DFT results

Al3Ta [I4/mmm], D022 structure, [100] tensile loading, all other stress components relaxed to zero / GGA-PBEsol (remark: not checked against measurements; in r2SCAN an instability sets in before the peak) / engineering tensile strain at peak stress 13.8 %
InP [P63mc], wurtzite phase, under uniaxial tensile stress in the [10-10] direction / r²SCAN (remark: not checked against measurements) / engineering tensile strain at peak stress 18.4 %
ScN [Fm-3m], [100] tensile deformation with full transverse and shear relaxation / RPBE (remark: not checked against measurements; in r2SCAN an instability sets in before the peak) / engineering tensile strain at peak stress 17.5 %
AlNi [Pm-3m], [210] tensile deformation with full transverse and shear relaxation / GGA-PBEsol (remark: not checked against measurements; in r2SCAN an instability sets in before the peak) / engineering tensile strain at peak stress 40 %
TaKO3 [Pm-3m], cubic perovskite phase, loaded in tension along [111] under uniaxial-stress conditions / GGA-PBEsol (remark: not checked against measurements; in r2SCAN an instability sets in before the peak) / engineering tensile strain at peak stress 47.5 %
PtAl2 [Fm-3m], fluorite-type structure, in tension along [210], other stresses relaxed / GGA-PBEsol (remark: not checked against measurements; in r2SCAN an instability sets in before the peak) / engineering tensile strain at peak stress 32.5 %
BP [F-43m], [100] tensile deformation with full transverse and shear relaxation / RPBE (remark: not checked against measurements; in r2SCAN an instability sets in before the peak) / engineering tensile strain at peak stress 35 %
ZrO2 [P21/c], baddeleyite structure, axes a < b < c, β = 99°, in tension along [010], other stresses relaxed / r²SCAN (remark: not checked against measurements; the functionals may not fail in the same way) / engineering tensile strain at peak stress 11.2 %
MoSi2 [P6222], C40 structure, uniaxial tension along [2-1-10], all other stress components relaxed / RPBE (remark: not checked against measurements; treated as a metal, though r2SCAN gives it a small gap) / engineering tensile strain at peak stress 17.5 %
TiBaO3 [P4mm], tetragonal perovskite structure, tensile loading in the [111] direction, all other stress components relaxed / r²SCAN (remark: not checked against measurements; in r2SCAN the structure is unstable, or nearly so, even before it's strained; the structure may change to another form before the highest stress; earlier instabilities weren't tested) / engineering tensile strain at peak stress 11.9 %
SiC [F-43m], [221] tensile deformation with full transverse and shear relaxation / r²SCAN (remark: not checked against measurements) / engineering tensile strain at peak stress 17.5 %
AlTi [P4/mmm], CuAu-type (L1₀), [101] tension under uniaxial stress / r²SCAN (remark: not checked against measurements; run without spin, though a magnetic state lies lower at the highest stress) / engineering tensile strain at peak stress 13.8 %
ZnS [P63mc], wurtzite structure, in tension along [10-10], other stresses relaxed / r²SCAN (remark: not checked against measurements) / engineering tensile strain at peak stress 15.4 %
AlTi2N [P63/mmc], MAX phase, uniaxial tension along [2-1-10], all other stress components relaxed / GGA-PBEsol (remark: not checked against measurements; in r2SCAN an instability sets in before the peak) / engineering tensile strain at peak stress 25 %
GaN [F-43m], [111] tensile deformation with full transverse and shear relaxation / r²SCAN (remark: not checked against measurements) / engineering tensile strain at peak stress 13.6 %